Calculated properties

Calculations on MoCo4 intermetallic (space group No. 12) with r2SCAN+rVV10 yield a magnetic moment of 1.11 μB/atom. Calculations on the C_N defect in AlBNP (space group No. 26) (on 1 of 8 sublattice sites) with PBEsol yield a calculated gap between filled and empty levels of 0.000 eV.